Relaxed structures from a DFT study of these cases:
- N on Si's site with added H near the interface of nitrided SiO2 on Si(001)
- N on Si's site near the interface of nitrided SiO2 on Si(001)

They can include metastable forms and reference structures, such as a clean host or a free molecule. Learned potentials proposed many of the starting structures, and made any amorphous part.

A periodic cell (H6N10O79Si168), relaxed in HSE06:
263
Lattice="12.1738 0 0 0 12.1738 0 0.1774 0.0424 29.7856" pbc="T T T"
O 0.751 5.736 0.177
O 4.886 9.815 0.186
Si 10.704 11.722 0.348
Si 1.618 0.28 0.388
O 7.229 2.558 0.35
Si 8.771 3.033 0.576
Si 4.04 5.357 0.594
Si 10.779 7.855 0.621
Si 6.376 10.352 0.628
Si 5.791 1.892 0.698
O 1.307 3.384 0.683
Si 8.509 6.961 0.75
Si 3.437 9.252 0.733
Si 0.083 6.317 1.595
Si 9.806 1.247 1.757
Si 1.426 2.182 1.784
Si 10.951 9.86 1.814
Si 4.872 3.641 1.938
Si 8.623 4.937 1.919
Si 3.77 7.27 1.904
Si 7.363 8.619 1.908
Si 6.112 0.012 2.031
Si 2.435 10.911 1.973
Si 11.657 1.813 3.128
Si 10.572 5.413 3.116
Si 1.854 6.73 3.15
Si 8.043 0.59 3.236
Si 6.755 4.292 3.233
Si 0.61 10.271 3.249
Si 3.099 2.939 3.281
Si 5.579 7.892 3.26
Si 9.179 9.258 3.253
Si 4.254 11.606 3.324
Si 11.073 3.62 4.543
Si 2.447 4.856 4.506
Si 9.87 7.303 4.46
Si 0.052 12.161 4.54
Si 7.397 2.438 4.562
Si 6.168 6.082 4.623
Si 1.268 8.482 4.603
Si 4.926 9.727 4.596
Si 3.72 1.21 4.711
Si 8.594 10.997 4.673
Si 9.23 3.049 5.912
Si 0.679 4.247 5.929
Si 4.29 5.455 5.896
Si 8.047 6.697 5.892
Si 11.618 7.888 5.931
Si 3.109 9.099 5.941
Si 1.853 0.578 5.961
Si 5.595 1.805 5.975
Si 6.756 10.339 5.974
Si 10.447 11.575 5.969
Si 9.825 1.229 7.295
Si 1.276 2.425 7.291
Si 4.945 3.648 7.276
Si 8.632 4.885 7.277
Si 0.067 6.073 7.289
Si 3.716 7.268 7.29
Si 7.416 8.497 7.303
Si 11.035 9.718 7.297
Si 2.494 10.92 7.297
Si 6.152 12.142 7.349
Si 3.121 3.006 8.623
Si 6.782 4.276 8.617
Si 5.559 7.877 8.639
Si 8.01 0.588 8.65
Si 11.638 1.834 8.661
Si 10.437 5.495 8.671
Si 1.895 6.669 8.655
Si 9.242 9.096 8.691
Si 0.684 10.309 8.652
Si 4.306 11.501 8.686
Si 3.704 1.184 9.993
Si 7.405 2.442 9.96
Si 11.056 3.674 10.002
Si 2.547 4.835 9.984
Si 6.203 6.085 10.014
Si 1.272 8.49 10.021
Si 8.59 10.926 10.011
Si 0.074 12.15 9.977
Si 9.879 7.29 10.109
Si 4.878 9.643 10.06
Si 5.568 1.81 11.275
Si 9.222 3.089 11.325
Si 0.734 4.23 11.345
Si 6.733 10.299 11.336
Si 10.436 11.535 11.332
Si 1.888 0.542 11.358
Si 4.372 5.464 11.351
Si 8.005 6.7 11.414
Si 11.74 7.874 11.512
Si 3.029 8.994 11.478
Si 9.863 1.246 12.601
Si 5.062 3.636 12.644
Si 6.106 12.153 12.617
Si 1.362 2.404 12.686
Si 8.712 4.897 12.76
Si 0.447 6.032 12.826
Si 7.257 8.498 12.754
Si 10.991 9.754 12.774
Si 2.406 10.886 12.765
Si 3.478 7.06 12.851
N 2.077 6.17 13.614
Si 7.98 0.661 13.834
Si 11.656 1.872 14.004
Si 3.242 3.059 13.975
Si 4.273 11.559 14
Si 6.833 4.274 14.093
Si 10.61 5.495 14.117
Si 9.112 9.171 14.083
Si 5.407 7.907 14.174
Si 0.553 10.457 14.219
Si 2.477 5.037 14.982
H 1.282 7.574 15.047
Si 3.778 1.231 15.342
Si 7.421 2.366 15.329
Si 8.548 11.139 15.29
Si 9.8 7.314 15.364
Si 12.173 0.165 15.526
Si 11.029 3.6 15.459
Si 6.137 6.05 15.485
Si 4.935 9.891 15.512
Si 1.004 8.807 15.815
Si 0.899 4.02 16.518
Si 5.77 1.276 16.581
Si 4.051 5.948 16.563
Si 6.626 11.222 16.646
Si 10.11 0.05 16.69
Si 1.881 1.028 16.699
Si 9.358 2.434 16.653
Si 7.911 6.991 16.688
Si 3.129 9.034 16.805
O 3.609 7.475 16.918
Si 11.213 8.221 16.965
O 7.225 8.502 16.988
O 1.54 2.601 17.082
H 10.474 9.505 17.094
O 0.778 5.022 17.802
H 5.583 1.83 17.947
O 2.257 0.117 18.021
O 4.027 5.228 18.036
O 9.009 3.231 18.086
N 7.194 10.823 18.312
N 9.966 11.431 18.258
N 3.021 9.623 18.448
O 0.405 10.541 18.417
Si 7.027 9.126 18.489
Si 1.942 10.913 18.83
Si 8.384 6.711 18.981
O 5.553 8.79 19.02
Si 8.455 11.705 19.077
Si 11.179 10.628 19.228
O 8.148 1.124 19.271
Si 11.12 7.517 19.252
Si 0.797 5.272 19.401
O 8.111 8.299 19.382
Si 8.349 2.723 19.48
O 7.11 5.865 19.474
Si 3.73 5.641 19.588
Si 4.051 8.801 19.585
N 9.903 6.238 19.666
O 0.367 6.822 19.662
O 6.874 3.319 19.835
O 3.666 7.243 19.826
O 2.278 5.031 19.992
O 11.828 4.347 20.087
N 10.931 9.065 20.074
O 1.979 11.129 20.427
O 11.319 11.73 20.426
Si 6.49 4.767 20.467
O 4.888 4.961 20.502
Si 10.355 4.805 20.635
O 8.731 11.18 20.59
N 9.357 3.327 20.772
O 4.007 9.625 20.984
Si 10.043 11.699 21.423
Si 2.901 10.608 21.649
Si 10.697 9.055 21.808
O 7.255 5.029 21.875
O 9.772 0.926 22.069
O 10.572 5.321 22.175
Si 9.272 2.429 22.288
O 9.405 8.205 22.268
O 3.484 11.948 22.328
O 10.415 10.529 22.444
O 12.002 8.521 22.601
O 2.123 9.747 22.757
O 7.82 2.262 23.03
O 5.843 0.511 23.105
O 10.36 3.021 23.307
Si 7.013 5.653 23.346
Si 11.004 4.482 23.495
O 5.42 5.512 23.457
O 7.392 7.219 23.513
Si 4.31 0.316 23.588
O 0.432 4.399 23.621
Si 0.921 9.135 23.623
Si 8.693 8.175 23.731
Si 6.985 1.243 23.994
O 2.888 5.252 24.034
O 3.851 1.764 24.186
O 8.341 9.656 24.321
O 7.794 4.787 24.476
O 7.93 0.095 24.574
Si 4.369 5.429 24.648
O 1.397 7.925 24.581
O 0.36 10.289 24.591
Si 1.567 4.64 24.734
H 9.592 7.532 24.683
O 4.163 11.39 24.766
O 10.36 5.054 24.858
O 10.269 11.418 25.113
O 6.185 1.964 25.246
Si 8.708 10.997 25.169
Si 4.629 2.461 25.456
O 4.663 4.082 25.496
O 4.552 6.785 25.505
O 1.89 3.31 25.581
Si 8.969 4.654 25.594
Si 11.646 10.912 25.771
O 1.069 5.665 25.854
Si 0.873 7.238 25.949
O 5.353 9.388 25.925
O 9.063 3.172 26.248
O 11.479 7.448 26.23
Si 4.356 10.653 26.172
Si 5.26 7.859 26.486
O 0.321 12.06 26.514
O 2.979 10.006 26.744
O 8.335 10.781 26.725
O 8.696 5.673 26.793
N 3.784 2.057 26.925
O 6.731 7.375 26.863
O 11.264 9.873 26.94
Si 2.297 2.937 27.103
O 1.675 7.795 27.221
O 9.21 8.198 27.285
Si 10.808 8.395 27.346
O 4.844 11.754 27.271
O 10.808 1.537 27.502
Si 8.152 7.001 27.501
Si 9.395 2.297 27.584
H 7.276 1.362 27.746
O 1.167 2.012 27.746
Si 2.854 8.73 27.742
Si 12.237 0.858 27.784
N 8.239 1.07 27.84
O 4.269 7.929 27.765
Si 4.21 0.853 28.073
O 2.338 4.237 28.09
Si 8.441 11.573 28.134
O 9.514 3.327 28.847
O 11.339 8.058 28.819
O 9.865 11.361 28.904
O 2.95 0.422 28.995
O 5.344 1.477 29.041
O 7.988 6.728 29.07
O 7.311 10.88 29.062
H 5.119 5.602 29.217
O 2.571 9.158 29.259
N 0.213 0.116 29.364
Si 2.098 4.677 29.648
